First-principles data

PBEsol ΔSCF on r2SCAN+rVV10 geometries gives a Sn atom (bonded to 4 F) of intact adsorbed SnF4 on uncovered (111) face of copper (coverage 1.14 per nm²) (remark: its lab check passed, but had no case like this; partly dissociated, with a bond stretched by over 18%; its calibration, in a metal, may not carry over) a Sn 3d5/2 core-level binding energy (CLBE, Fermi-level reference, aligned to one measured peak) of 486.46 eV.